Calculated properties

Within AM05, Li2SnGeSe2S2 (Fmm2) (remark: doubtful) is found to have a hole mass (harmonic mean over directions) of 0.617 m_e. BaSr5Se3Te3 (Cm, No. 8) was studied in r²SCAN, where its hole mass (harmonic mean over directions) equals 0.456 m_e, its highest zone-centre vibration of the computed cell equals 151.3 cm⁻¹ and its energy of mixing from Ba2SeTe and Sr2SeTe in the R-3m structure equals 7.757 meV/atom. MgZn5S2Se4 (Cm, No. 8) was studied in r²SCAN, where its hole mass (harmonic mean over directions) equals 0.407 m_e. HfGeO4 (Pmmm, No. 47) was studied in LDA, where its hole mass (harmonic mean over directions) equals 2.003 m_e. Mg4ZnS2TeSe2 (Cm) was studied in GGA-PBEsol (remark: doubtful), where its hole mass (harmonic mean over directions) equals 0.528 m_e. BaTlO6I (P312, No. 149) was studied in WC (remark: doubtful), where its hole mass (harmonic mean over directions) equals 5.842 m_e. Sr6SbAs2Br3 (C2/m, No. 12) was studied in r²SCAN, where its hole mass (harmonic mean over directions) equals 0.668 m_e, its highest zone-centre vibration of the computed cell equals 163.8 cm⁻¹ and its energy of mixing from Sr2SbBr and Sr2AsBr in the R-3m structure equals 4.236 meV/atom. silver zinc iodide (Ag2ZnI4) (I-4, No. 82) was studied in GGA-PBEsol, where its hole mass (harmonic mean over directions) equals 0.486 m_e, its shear modulus (Hill average) equals 7.80 GPa, its Young's modulus (Hill average) equals 20.41 GPa, its elastic constant C11 equals 25.83 GPa and its elastic constant C12 equals 17.54 GPa. Sr6S5Se (C2/m, No. 12) was studied in r²SCAN, where its hole mass (harmonic mean over directions) equals 0.552 m_e. Within LDA, cadmium mercury zinc telluride (Cd2HgZnTe4) (P-4m2, No. 115) (remark: doubtful: the gap is so narrow that the bands may be inverted) is found to have a hole mass (harmonic mean over directions) of 0.064 m_e. Within SOGGA, strontium tungsten oxide (Sr3W2O9) (R-3m, No. 166) (remark: doubtful) is found to have a hole mass (harmonic mean over directions) of 1.392 m_e. NaScCuAgCl6 (R3, No. 146) was studied in r²SCAN+rVV10 (remark: doubtful), where its hole mass (harmonic mean over directions) equals 3.995 m_e. Within rev-vdW-DF2, Rb3TaTeSePo2 (Cm) is found to have a hole mass (harmonic mean over directions) of 0.722 m_e. Pb4S2SeTe (Cm, No. 8) was studied in r²SCAN (remark: doubtful), where its hole mass (harmonic mean over directions) equals 0.158 m_e. Lu2GeMoO8 (I-4, No. 82) was studied in mTASK (remark: doubtful), where its hole mass (harmonic mean over directions) equals 4.421 m_e. TiSi4C5 (I-4, No. 82) was studied in BLYP (remark: doubtful), where its hole mass (harmonic mean over directions) equals 1.256 m_e. SrCP2 (R-3m, No. 166) was studied in r²SCAN, where its hole mass (harmonic mean over directions) equals 0.300 m_e. InB4PSb3As (P1, No. 1) was studied in r²SCAN, where its hole mass (harmonic mean over directions) equals 0.209 m_e, its highest zone-centre vibration of the computed cell equals 640.5 cm⁻¹ and its energy of mixing from InB4PSb4 and InB4PAs4 in the I-4 structure equals 18.73 meV/atom. Sn3S5Se (P31m, No. 157) was studied in TASK, where its hole mass (harmonic mean over directions) equals 1.453 m_e. Within SG4, strontium calcium magnesium oxide (Sr2CaMgO4) (I-4m2, No. 119) is found to have a hole mass (harmonic mean over directions) of 1.077 m_e and a highest zone-centre vibration of the computed cell of 419.2 cm⁻¹. Within LDA, calcium hafnium oxide (Ca2Hf3O8) (C2/m, No. 12) (remark: doubtful) is found to have a hole mass (harmonic mean over directions) of 1.892 m_e. Within HSE06, barium cadmium bismuth arsenide (Ba4Cd2Bi3As) (Cm, No. 8) is found to have a hole mass (harmonic mean over directions) of 0.233 m_e and an energy of mixing from Ba2CdBi2 and Ba2CdAs2 in the Cmc21 structure of 6.664 meV/atom. Within LDA, ZnHfO3 (R-3) (remark: doubtful) is found to have a hole mass (harmonic mean over directions) of 1.587 m_e. potassium rubidium gallium fluoride (KRbGa2F6) (P1, No. 1) was studied in vdW-DF2 (remark: doubtful), where its hole mass (harmonic mean over directions) equals 6.380 m_e.